First-principles data

| formula | space group | case | theory | work function [eV] |
|---|---|---|---|---|
| Zr2Cr3Mn(20-1) surface | C2/m | top layer Zr, then Cr | r2SCAN meta-GGA | 3.89 |
| E-Mg3Cr2Al18(111) surface | - | top layer Mg, then 3 Al | r2SCAN meta-GGA | 4.15 |
| Eu5Pb3(110) surface | I4/mcm | top layer Eu2Pb2, then 2 Eu | r2SCAN meta-GGA | 3.51 |
| UPd2Ga(110) surface | Pnma | top layer PdGa, then U | r2SCAN meta-GGA | 3.87 |
| Ti3Mn2In(101) surface | P4/mmm | top layer Mn, then Mn | r2SCAN meta-GGA | 3.96 |
| HfRu3Ga2(10-10) surface | P-3m1 | top layer half a layer of HfRu, then RuGa | r2SCAN meta-GGA | 4.12 |
| Ba2NiO4 | I4/mmm | (101) surface, ending in O over Ba | r2SCAN meta-GGA | 4.50 |
| CaLaBiFeO6(001) surface | Pc | top layer half a layer of O, then O | r2SCAN meta-GGA | 5.07 |